Simulation summary

(100)-oriented Mn2AlB2 MAB phase surface, 5.7 Å thick by DFT-PBEsol => mean nearest-neighbour distance 1.994 Å, film thickness measured between the outermost atomic centers 4.485 Å, shortest nearest-neighbor distance 1.731 Å
(11-20)-oriented Al3 As1 P2 surface [P3m1], 3.9 Å thick by hybrid DFT (HSE06) => theoretical band gap Eg 2.89 eV
As2 Pt1 [Pa-3], Ir-for-Pt substitution (Ir_Pt), substitution level 1/8 by PET-OMat-S (machine-learned potential) => substitutional energy 0.21 eV
As1 Nb4 P3 [C2], Hf-for-Nb substitution (Hf_Nb) (site 2 of 3), 12.5% Hf-doped by DFT-PBE (remark: doubtful) => N(E) within ~0.4 eV of EF 0.371 states/eV per atom
Pt3TeSe5 [P31m], Ag substituting for Pt, 1 in 9 by DFT (r2SCAN) (remark: doubtful: it includes the strain energy of another functional's geometry) => substitutional energy 1.49 eV
Pb2 Se1 Te1 [P1], neutral Pb on the Se site (Pb_Se) (site 2 of 3), simulation box of 24 atoms by DFT-PBEsol => maximum local spin moment 0.013 μ_B
C2 Nb1 Si2 Ti3 [Pmm2], neutral Ti vacancy (V_Ti) (site 1 of 3), simulation box of 32 atoms by DFT (LDA) => N(E) within ~0.4 eV of EF 0.661 states/eV per atom
Cu1 In1 O2 [R3m] by DFT-PBEsol => heat of formation -0.90 eV per atom